HSE gives a Si vacancy near the interface of SiO2 on the (1-100) face of 4H-SiC (in 4H-SiC, d = 2.8 Å from interface 1, site CN = 4 (C)) (remark: one site in one model; a metastable level; the defect moves or rebonds away from this site; this method missed its lab check) a transition level above valence band of amorphous SiO2 (0/-1) of 4.08 eV and a transition level below conduction band of amorphous SiO2 (0/-1) of 3.39 eV.